DFT results

1. HfZrCN [No. 31], neutral vacancy on the Zr sublattice, 32-atom supercell, elemental reference states: GGA-PBE ΔE_f 5.90 eV
2. ordered Mg0.25Cd0.25Zn0.5O [No. 1]: GGA-PBE calculated electronic band gap 0.75 eV
3. TaSi2, (001) slab, around 8 angstroms thick, outermost silicon swapped out for germanium: PBE+SOC D(E) averaged from about 0.2 eV below to about 0.2 eV above E_F 0.542 states/eV per atom
4. MgZnCl4 [P2/m], sheet, 2 layers: PBE+D3(BJ) valence band maximum below the vacuum level 7.87 eV
5. SnSi3 [P-4m2], Sb substituting for Sn, 1 in 8: LDA (remark: doubtful: it includes the strain energy of another functional's geometry) energy of substitution 0.55 eV
6. TiGe2O6 [No. 5], (001) slab, t_film = 5.8 Å: r²SCAN valence band maximum below the vacuum level 7.60 eV
7. Hf2ZrSe6 [P-3m1], neutral Se vacancy (site 3 of 3), 36-atom cell: PBE+D3(BJ) (remark: doubtful: the moment doesn't fit the electron count, so bands are partly filled on this k-mesh) calculated energy of the lowest unoccupied state relative to the highest occupied state 0.000 eV
8. Ti2Mo2C3 [No. 160], neutral vacancy on the Ti sublattice (site 2 of 2), 28-atom supercell, elemental reference states: SevenNet-l3i5 (machine-learned potential) ΔE_f 3.57 eV
9. Lu2SO2 [No. 46]: MACE-MPA-0+D3(BJ) (machine-learned potential) B_0 131 GPa
10. Mg6SiSnGe [No. 44], (100) slab, t_film = 9.2 Å: HSE06 valence band maximum below the vacuum level 4.02 eV
11. ordered GaAs0.8Sb0.2 [No. 160]: GGA-PBE (remark: without LO-TO splitting) ω_max(Γ) 257 cm^-1
12. CoNiSi4 [No. 129], (100) slab, t_film = 7.5 Å: LDA electron work function 5.18 eV